First-principles data

| crystal | space group | system | method | result |
|---|---|---|---|---|
| Al4MgSiP6 | C222, #21 | temperature: 300 | HSE06 | κL,c (300 K, BTE, HSE06) 51.74 W/mK |
| YZr3In2 | P4/mmm | - | a learned potential, on a structure that the potential relaxed and DFT didn't | volume of the MLFF-optimized structure without DFT optimization 23.42 Å^3/atom; MLIP formation energy (MLIP-relaxed structure, no DFT relaxation) -0.319 eV atom⁻¹; ΔE_MLIP vs. competing phases (MLIP-relaxed, not DFT-relaxed) 73 meV/atom |
| CoNa9Ge6O18 | R3c, #161 | - | HSE06 | calculated energy gap 4.6 eV |
| Zr8B12SeS | P-6m2, #187 | - | r2SCAN | average volume per atom 12 Å^3/atom |